DFT results

compound	space group	case	method	remark	result
Al2Cu	I4/mcm, No. 140	random distribution of Ge on the Al sublattice, 11.9 per 100 lattice sites, or 18% of the Al sites, atoms at rest, averaged over directions	LDA + Kubo-Greenwood on PBEsol geometries	-	ρ_res 13.1 μΩ-cm; residual resistivity per unit defect concentration 1.1 μΩ cm per % of sites
amorphous Ga2O3	-	Ga atom (bonded to 5 O; 3.78 Å from the defect) at an O vacancy holding two H (charge 0; as two H on metals; the missing O was bonded to 3 Ga; nearest metals Ga at 1.8 Å, Ga at 1.9 Å, Ga at 2.0 Å, Ga at 2.8 Å and Ga at 3.2 Å)	HSE06 on r2SCAN geometries	such values missed their lab check; a learned potential made the glass	NQCC C_Q for Ga-71 -16.1 MHz